{"formula": "diamond cubic Si", "sg": "Fd-3m", "case": "Mn on Si's site, charge 0, spin 3/2, about C3v symmetry, nucleus: Si with 4 Si at 2.34 to 2.36 Å, 5.92 Å from the atom with the most spin, mean of 3 alike", "xc": "PBEsol on HSE06 geometries", "remark": "may be spin-contaminated; the isotropic part lacks core polarization", "isotropic hyperfine constant a(²⁹Si) [MHz]": -4.95, "²⁹Si dipolar hyperfine coupling T (A∥ = a_iso + 2T) [MHz]": -0.64}
{"formula": "4H-CSi", "case": "boron interstitial defect (Bᵢ), 4H polytype, charge +2, spin 1/2, about C3v symmetry, nucleus: Si with 4 C at 1.87 to 1.94 Å, 2.46 Å from the atom with the most spin, mean of 3 alike", "xc": "PBEsol on HSE06 geometries", "remark": "the isotropic part lacks core polarization", "isotropic hyperfine constant a(²⁹Si) [MHz]": -49.6, "²⁹Si dipolar hyperfine coupling T (A∥ = a_iso + 2T) [MHz]": -1.57}